Calculations on the band of the bend of OH bonded to Si (mixed with the Si-O stretch of OH bonded to Si; motion of the slab's own bonds; 2 modes per cell) at the reacting site before the step O-H* + Mo(NtBu)2(NMe2)2 → O-Mo(NtBu)2(NMe2)* + HNMe2 on α-cristobalite SiO2(101) with 4.9 single silanols per nm² (1.6 nm² cell) with r2SCAN+rVV10 (remark: such values missed their lab check in r2SCAN+rVV10) yield an ω<sub>harm</sub> (intensity-weighted mean) of 984 1/cm.